[the learned potential PET-OMATPES, at its own relaxed structure and not DFT's] SrScCoRuAg in P1: V0 (MLIP-relaxed structure) = 21.07 Å³/atom, formation energy ΔEf with structures relaxed and evaluated by a machine-learned interatomic potential = -0.221 eV atom⁻¹, MLIP energy above competing phases (MLIP-relaxed structures) = 118 meV atom⁻¹
[the learned potential PET-MAD, at its own relaxed structure and not DFT's] SrPtN2 in R-3m: V0 (MLIP-relaxed structure) = 12.86 Å³/atom, formation energy ΔEf with structures relaxed and evaluated by a machine-learned interatomic potential = -0.170 eV atom⁻¹, MLIP energy above competing phases (MLIP-relaxed structures) = 426 meV atom⁻¹